reaction Hf(NH3)CpCl2* → Hf(HCl)(NH2)CpCl* on Hf/N-terminated HfN(100)
functional: rev-vdW-DF2
remark: this method puts whole depositions too far uphill
ΔrE for separately adsorbed species: 1.39 eV

low-cristobalite SiO2(101) carrying 4.9 single (Q³) SiOH groups per 100 Å², reaction O-SiH2(NHtBu)* + iPrOH → O-SiH2(OiPr)* + tBuNH2 (co-reactant's ligand exchange; following O-H* + SiH2(NHtBu)2 → O-SiH2(NHtBu)* + tBuNH2; the grafted Si is bonded to one O of the surface), in-plane supercell area of 1.63 nm²
functional: r2SCAN+rVV10
remark: not checked against measurements; the by-product is still bonded
ΔE_rxn from separated reactants to products still adsorbed on the surface: -0.36 eV
energy change on desorption of the product molecule (adsorbed → gas): 0.18 eV

formation of Al(N(CH3)2)(Cp)* and N(CH3)2* from Al(N(CH3)2)2(Cp)* on RuAl(110) terminated by both Al and Ru atoms
functional: RPBE//rev-vdW-DF2
remark: this method puts whole depositions too far uphill; an adsorbate's ring lies on the surface, and has nearly left its metal
ΔrE for separately adsorbed species: 0.57 eV

SiHCl3* → SiHCl2* + Cl* on Co/Si-terminated CoSi(100) with 4.3 preadsorbed PF3 per nm², in-plane cell area 1.17 nm²
functional: RPBE//rev-vdW-DF2
remark: not checked against measurements; an adsorbed state may be short-lived
ΔrE for separately adsorbed species: 0.46 eV

Nb2O5 (amorphous), reaction Nb-O + HCl → Nb-Cl + H-O of one molecule with one Nb-O bond, one bond chosen as representative, 1.9 Å long, coordination 6 O at the attacked Nb and 3 Nb at the leaving O, angles to the bond at that O 106° and 131°
functional: PBE0-D3(BJ) on r2SCAN+rVV10 geometries
remark: the same calculation in r2SCAN+rVV10 missed its lab check on reaction energies; a learned potential made the glass; other bonds change too; the search is unsure in glasses with a metal; the molecule falls apart with no barrier; the attacked bond doesn't fully break; includes a lasting rearrangement of the glass
reaction energy ΔE referenced to the isolated molecule and the bare glass, negative if favorable: 0.41 eV

HCOOH* → COOH* + H* on acac-precovered Rh(111) (1.3 acac/nm²), 1.57 nm² cell, acac: acetylacetonate
functional: rev-vdW-DF2
remark: not checked against measurements
ΔrE for separately adsorbed species: -0.72 eV

reaction RuO(cymene)* → Ru(cymene)* + O* on Ru(10-11), cymene: p-cymene
functional: rev-vdW-DF2
remark: this method puts whole depositions too far uphill; an adsorbate's ring lies on the surface, and has nearly left its metal
ΔrE for separately adsorbed species: -0.36 eV

Al3O3N (amorphous), reaction Al-O + H2 → Al-H + H-O of one molecule with one Al-O bond, one representative 1.79 Å bond, attacked Al coordinated by 2 O and 2 N, leaving O by 3 Al at 119° and 139° to that bond
functional: rev-vdW-DF2 on r2SCAN+rVV10 geometries
remark: the same calculation in r2SCAN+rVV10 missed its lab check on reaction energies; a learned potential made the glass; other bonds change too; the search is unsure in glasses with a metal; the attacked bond doesn't fully break
reaction energy ΔE referenced to the isolated molecule and the bare glass, negative if favorable: 2.18 eV

H loss from SiH2I2* to give SiHI2* and H* on the Si-terminated (112) facet of tetragonal-phase MoSi2 already carrying 5.6 I adatoms per nm², in-plane cell area 1.24 nm²
functional: rev-vdW-DF2
remark: not checked against measurements; the surface itself rearranges; the layer rearranges into a higher form than its reference, and a lower one may exist; the search may have missed a lower arrangement of the layer
ΔrE for separately adsorbed species: 0.18 eV

amorphous In2O3, reaction In-O + HBr → In-Br + H-O of one molecule with one In-O bond, at one 2.24 Å bond picked for a low transition state, with the attacked In bonded to 5 O, and the leaving O to 4 In at angles of 97°, 101° and 135° to the bond
functional: r2SCAN on r2SCAN+rVV10 geometries
remark: the same calculation in r2SCAN+rVV10 missed its lab check on reaction energies; a learned potential made the glass; other bonds change too; the search is unsure in glasses with a metal; the molecule falls apart with no barrier
reaction energy ΔE referenced to the isolated molecule and the bare glass, negative if favorable: 1.10 eV

reaction Al(CH3CH(CH2)CH3)2(iPr-amd)* → Al(CH3CH(CH2)CH3)(iPr-amd)* + CH3CH(CH2)CH3* on Al/Cu-terminated η2-CuAl(001) (axes b < c < a), iPr-amd: N,N'-diisopropylacetamidinate
functional: rev-vdW-DF2
remark: this method puts whole depositions too far uphill
ΔrE for separately adsorbed species: -1.10 eV

decomposition of surface-bound CH3CH2I to surface-bound CH2CH2I and H on Ir(111) with 2.9 coadsorbed PF3 per nm², in-plane cell area 1.03 nm²
functional: rev-vdW-DF2
remark: not checked against measurements
ΔrE for separately adsorbed species: 0.08 eV

CH3F(ads) → CH3(ads) + F(ads) on the Co(0001) surface
functional: optB88-vdW//rev-vdW-DF2
remark: not checked against measurements
ΔrE for separately adsorbed species: -1.13 eV

the reaction SiH2F* → SiH2* + F* on Si-terminated HfSi(210) (axes b < c < a)
functional: rev-vdW-DF2
remark: not checked against measurements
ΔrE for separately adsorbed species: -0.40 eV

reaction Al(iPr-amd)I2* → Al(iPr-amd)I* + I* on Al/Cu-terminated θ-CuAl2(101), iPr-amd: N,N'-diisopropylacetamidinate
functional: r2SCAN+rVV10//rev-vdW-DF2
remark: this method puts whole depositions too far uphill
ΔrE for separately adsorbed species: -0.63 eV

the reaction Si3H8* → SiH3SiHSiH3* + H* on Si-terminated NbSi2(10-12) precovered with 5.2 I per nm², 1.53 nm² cell
functional: r2SCAN+rVV10//rev-vdW-DF2
remark: not checked against measurements; an adsorbed state may be short-lived; the surface itself rearranges; the layer rearranges into a higher form than its reference, and a lower one may exist
ΔrE for separately adsorbed species: -0.50 eV

amorphous InGaZnO4 slab with an areal density of 6.9 OH per nm², etch step *Zn + *OH + HF(g) + NH3(g) → *Zn-F + H2O(g) + NH3(g) (HF turning OH into H2O, with NH3 as the proton's relay, with its F going to Zn), surface area of 1.16 nm² per cell
functional: HSE06-D3(BJ)//r2SCAN+rVV10
remark: not checked against measurements; one patch of a glass that a learned potential made; the product is barely a minimum; the surface is metastable, as it has a lower form
reaction energy to the adsorbed products, referenced to the separated reactants, excluding desorption: -1.70 eV

reaction Co(tmeda)Cl2* → Co(tmeda)Cl* + Cl* on Si-terminated CoSi2(111), tmeda: tetramethylethylenediamine
functional: optB88-vdW//rev-vdW-DF2
remark: this method puts whole depositions too far uphill
ΔrE for separately adsorbed species: -0.38 eV

elementary step Al(N(CH3)2)2(EtCp)(ads) → Al(N(CH3)2)2(ads) + EtCp(ads) on Ni2Al3(10-11) (Al termination)
functional: r2SCAN+rVV10//rev-vdW-DF2
remark: this method puts whole depositions too far uphill; an adsorbate's ring lies on the surface, and has nearly left its metal
ΔrE for separately adsorbed species: -0.40 eV

C2H2* → CHC* + H* on Al-precovered Al/Ir-terminated IrAl(110) (15.6 Al/nm²), in-plane cell area 1.02 nm²
functional: r2SCAN+rVV10//rev-vdW-DF2
remark: not checked against measurements
ΔrE for separately adsorbed species: 0.88 eV

(100)-oriented LiF surface, ligand transfer F* + Zn(acac)2 → acac* + ZnF(acac), which hands acac to a top Li atom (originally bonded to 5 F), surface area of 1.18 nm² per cell
functional: HSE06-D3(BJ)//r2SCAN+rVV10
remark: not checked against measurements; the ligand ends on another atom
energy of the separated products relative to the separated reactants: 1.35 eV

fluorinated α-phase Al2O3(0001) with 15.3 F per square nanometre, ligand transfer F* + SiFCl3 → Cl* + SiF2Cl2, which hands Cl to a top Al atom (originally bonded to 3 O and 3 F), surface area of 1.37 nm² per cell
functional: HSE06-D3(BJ)//r2SCAN+rVV10
remark: not checked against measurements; a surface atom is also pulled from its site; the product has a lower form
energy of the separated products relative to the separated reactants: 2.67 eV
energy of the desorbed gaseous product relative to its adsorbed state: 0.86 eV

glassy phosphosilicate network of composition Si32P4O74 with 0.125 P atoms per Si, reaction P=O + HCl → P(Cl)-OH of one molecule with one P=O bond, one typical site, bond length 1.45 Å, first shell of attacked P: O at 1.45, 1.57, 1.57, 1.58 Å, first shell of double-bonded O: 1 P
functional: PBE0-D3(BJ) on r2SCAN+rVV10 geometries
remark: the same calculation in r2SCAN+rVV10 missed its lab check on reaction energies; the glass is a bond-switching model
reaction energy ΔE referenced to the isolated molecule and the bare glass, negative if favorable: 0.79 eV

reaction SiHN(C(CH3)(NCH3))(CH3)* → SiN(C(CH3)(NCH3))(CH3)* + H* on Ni/Si-terminated NiSi(010) (axes b < a < c)
functional: RPBE//rev-vdW-DF2
remark: not checked against measurements
ΔrE for separately adsorbed species: -0.75 eV